Simulation summary

r2SCAN+D3(BJ)-ATM gives InTe (space group P63/mmc) a lowest zone-centre optic mode frequency (negative when imaginary) of 14.63 cm⁻¹.
MACE-MPA-0 (machine-learned potential) gives Co$_3$Cu$_3$FeNb (space group P$\bar{4}$m2) a lowest zone-centre optic mode frequency (negative when imaginary) of 114.8 cm⁻¹.
LDA gives Ba3HfO5 (space group I4/mcm) a lowest zone-centre optic mode frequency (negative when imaginary) of -100.8 cm⁻¹.
PBE gives AsBiK$_4$Zn (space group R3m) (+1% biaxial strain in the (10-10) plane) a lowest zone-centre optic mode frequency (negative when imaginary) of 25.84 cm⁻¹.
PBEsol gives BaHf$_2$O$_6$Pb (space group P4/mmm) a lowest zone-centre optic mode frequency (negative when imaginary) of -75.07 cm⁻¹, an average high-frequency dielectric constant of 5.559, a zero-frequency electronic refractive index (directional average) of 2.358 and an optical birefringence (extraordinary minus ordinary) of -0.025.
LDA predicts that Al$_5$CoTiW (space group P4/mmm) has a lowest zone-centre optic mode frequency (negative when imaginary) of 84.31 cm⁻¹.
PET-MAD-S 1.6 (machine-learned potential) gives In6SbAs2P3 (space group P31m) (-2% biaxial strain in the (0001) plane) a lowest zone-centre optic mode frequency (negative when imaginary) of 47.80 cm⁻¹.
PBEsol predicts that Pb$_4$SSe$_2$Te (space group Pmmm) has a lowest zone-centre optic mode frequency (negative when imaginary) of -48.04 cm⁻¹.
PET-MAD-S 1.6 (machine-learned potential) predicts that AuInPdSn (space group P3m1) has a lowest zone-centre optic mode frequency (negative when imaginary) of 79.46 cm⁻¹.
PET-MAD-S 1.6 (machine-learned potential) gives 2H-Ge (at 4.5 GPa) a lowest zone-centre optic mode frequency (negative when imaginary) of 56.93 cm⁻¹.
PBEsol predicts that N$_2$ScY (space group P3m1) (on the lattice of ScInN2) has a lowest zone-centre optic mode frequency (negative when imaginary) of 151.5 cm⁻¹, an average high-frequency dielectric constant of 6.641, a zero-frequency electronic refractive index (directional average) of 2.577 and an optical birefringence (extraordinary minus ordinary) of 0.053.
PET-OMat-S (machine-learned potential) gives FeMn$_2$Pt (space group Pmmm) (remark: not the ground state) a lowest zone-centre optic mode frequency (negative when imaginary) of 135.3 cm⁻¹.